With r2SCAN+D3(BJ), we obtain for orthorhombic NbO2I (space group Pnma) a ΔEf of -2.34 eV per atom.
With r2SCAN+rVV10, we obtain for tetragonal W8Cr (space group I4/mmm) a ΔEf of 0.06 eV per atom.